First-principles data

formula & symmetry & functional & result \\
\hline
orthorhombic YAgGa$_{2}$ & Pnma, #62 & r2SCAN & mean Bader basin volume (Y) 16.1 Å³; mean Bader basin volume (Ag) 21.6 Å³; mean Bader basin volume (Ga) 19.4 Å³ \\
KMgCrTe3 & P21/m & r2SCAN+rVV10 & volume 30.5 Å³ per atom \\
triclinic Cs$_{6}$Bi$_{4}$O$_{9}$ & P$\bar{1}$, #2 & r2SCAN & electrons per atom (filled shells, Cs 5p) 5.9; band centre from the valence band top (filled shells, Cs 5p) -7.48 eV; electrons per atom (filled shells, Bi 6s) 1.5; band centre from the valence band top (filled shells, Bi 6s) -8.34 eV; electrons per atom (filled shells, Bi 6p) 1.7; band centre from the valence band top (filled shells, Bi 6p) -2.63 eV \\
rhombohedral Y$_{8}$PtGe$_{3}$Te$_{4}$ & R$\bar{3}$m, #166 & r2SCAN+rVV10 & volume 27.2 Å³ per atom \\
monoclinic Mn$_{3}$Cr$_{2}$O$_{8}$ & C2/m, #12 & r2SCAN+U & mean Bader basin volume (Mn) 7.6 Å³; mean Bader basin volume (Cr) 7.9 Å³; mean Bader basin volume (O) 12.2 Å³ \\
U2Ni21B6 & Fm-3m & r2SCAN & states at the Fermi level per eV per atom of its element (U 6d) 0.42; states at the Fermi level per eV per atom of its element (U 5f) 2.33; states at the Fermi level per eV per atom of its element (Ni 3d) 0.63; states at the Fermi level per eV per atom of its element (B 2p) 0.30 \\
cubic Os$_{3}$Sn$_{7}$ & Im$\bar{3}$m, #229 & r2SCAN & theoretical band gap 0.00 eV \\
Mg5Pt4Au & P4/mmm & r2SCAN & reflectance (450 nm) 64 %; reflectance (550 nm) 68 %; reflectance (633 nm) 69 %; reflectance (650 nm) 69 % \\
KIrTeO6 & Imma & r2SCAN & largest spin moment within a sphere 0.68 μB; best other order less best altermagnet -1.6 meV per magnetic atom \\
Ti2Cr4Si5 & Ibam & r2SCAN & volume 12.7 Å³ per atom \\
monoclinic MgAgAu$_{2}$Zn & P2$_{1}$/m, #11 & r2SCAN & mean Bader charge (Mg) 1.61 e; mean Bader charge (Ag) -0.20 e; mean Bader charge (Au) -0.92 e; mean Bader charge (Zn) 0.42 e \\
hexagonal YCuZn & P$\bar{6}$2m, #189 & r2SCAN & unscreened plasma energy of free electrons 4.43 eV; least unscreened plasma energy over polarisations 3.71 eV; lowest plasmon 13.06 eV; plasmonic quality −ε1/ε2 at 633 nm 0.01; sunlight absorbed by an opaque piece 37 %; daylight through a 10 nm film 28 % \\
orthorhombic OsOF$_{3}$ & P2$_{1}$2$_{1}$2$_{1}$, #19 & r2SCAN & elastic constant (C11) 60.2 GPa; elastic constant (C12) 22.3 GPa; elastic constant (C13) 20.7 GPa; elastic constant (C22) 134 GPa; elastic constant (C23) 37.6 GPa; elastic constant (C33) 98.0 GPa \\
monoclinic Y$_{2}$NiCu$_{2}$ & C2/m, #12 & r2SCAN & states at the Fermi level per eV per atom of its element (Y 4d) 0.82; states at the Fermi level per eV per atom of its element (Ni 3d) 0.36; states at the Fermi level per eV per atom of its element (Cu 3d) 0.072 \\
CaTiVO5 & C2/c & r2SCAN+U & mean electron effective mass 1.30 electron masses \\
monoclinic AuZn$_{11}$In & C2/m, #12 & r2SCAN & formation energy 0.02 eV per atom \\